[DD-r²SCANH with spin-orbit coupling] chalcopyrite CaGeN2: calculated bandgap = 4.67 eV
[diffusion Monte Carlo on cohesion (with LDA's fixed nodes)] boron carbide [Cm, monoclinic]: E_coh (DMC) = 6.49 eV atom⁻¹; vs expt.: B4C (R-3m): cohesive energy 3020 kJ/mol
[r²SCAN+U fit to orders, Monte Carlo] PtMnF6 [R-3, rhombohedral], transition: Néel: T_N from exchange constants fitted to spin-configuration energies = 17 K
[PBEsol+DMFT at 600 K] cobalt hydroxide [Fdd2, orthorhombic], double counting: following, kelvin: 600: magnetic-ion share of the DMFT DOS at the gap edge where that share is smaller (0 if gapless or if a wide band sets the gap) = 0.0 %, average long-lived magnetic moment of the Co atoms from DMFT = 2.9 Bohr magnetons
[r2SCAN meta-GGA] NaB5C [P4/mmm, tetragonal]: formation energy from the elements = -0.14 eV atom⁻¹
[PBE0] α-LiFeO2-type lithium indium oxide: magnetic moment = 0.00 μ_B/atom
[r²SCAN+U] FeNa2IO6 [P21/c, monoclinic]: ρ_calc = 4.94 g/cm^3, energy relative to competing phases = -13 meV atom⁻¹
[r2SCAN meta-GGA] OsRb4O4 [C2/m, monoclinic]: formation energy from the elements = -1.41 eV atom⁻¹
[r²SCAN+U] VCuF8 [P21212, orthorhombic]: formation energy from the elements = -2.32 eV atom⁻¹
[r2SCAN meta-GGA] Bi2Sn [P-3m1, trigonal]: V/N = 38.0 Å3/atom
[r²SCAN+rVV10] SnSrBa2N [Imma, orthorhombic]: V/N = 31.6 Å3/atom
[r2SCAN meta-GGA] RhBa3I3 [I4132, cubic]: ρ_calc = 4.84 g/cm^3, energy relative to competing phases = 40 meV atom⁻¹, cohesion energy = 3.61 eV atom⁻¹
[HSEsol] beryllium selenide [R3m, rhombohedral]: calculated direct gap Eg^dir = 5.08 eV, ρ_calc = 4.36 g/cm^3; vs expt.: BeSe (sphalerite, F-43m): density 4.315 g/cm³; BeSe (zincblende, F-43m): smallest direct gap 5.5 eV (direct gap at zone centre)
[DFT (PBE)] In2Nb2Ti5B10 [P3m1, trigonal]: G-modulus = 158 GPa, tensile modulus = 373 GPa
[r²SCAN+U] Cr2LiO4 [Imma, orthorhombic]: ρ_calc = 4.31 g/cm^3, energy relative to competing phases = 105 meV atom⁻¹
[r2SCAN meta-GGA] AlBe2LiS4 [Pmn21, orthorhombic]: electronic contribution to the dielectric constant from r2SCAN = 4.53
[r2SCAN meta-GGA] RhCoSi2 [P21, monoclinic]: ρ_calc = 7.68 g/cm^3, energy relative to competing phases = 67 meV atom⁻¹, cohesion energy = 5.47 eV atom⁻¹, N(EF) = 0.14 per eV per atom
[r2SCAN meta-GGA] ScW3Re2B4 [Pmmm]: formation energy from the elements = -0.42 eV atom⁻¹
[HSE06 hybrid DFT] Tl2ThF6 [P-62m]: calculated bandgap = 4.84 eV
[DFT (PBE)] Ti2ScB2O [Cmmm, orthorhombic]: ρ_calc = 4.54 g/cm^3, energy relative to competing phases = -2 meV atom⁻¹, cohesion energy = 6.60 eV atom⁻¹, N(EF) = 0.25 per eV per atom
[r²SCAN+U+rVV10] MnNa2Cl4 [Pbam, orthorhombic]: formation energy from the elements = -1.90 eV atom⁻¹
[r²SCAN+rVV10] NiVF6 [R-3]: ferromagnetic stabilization energy relative to the lowest competing magnetic order = -20.3 meV per magnetic atom
[r²SCAN+U] MnLiF4 [P21/c, monoclinic], gap: HSE06, wavelength: 589, thickness: 500: calculated Kane energy at the minimum direct band gap = 0.00 eV
[DFT (PBE)] K3SbO4 [P2/c, monoclinic]: formation energy from the elements = -1.51 eV atom⁻¹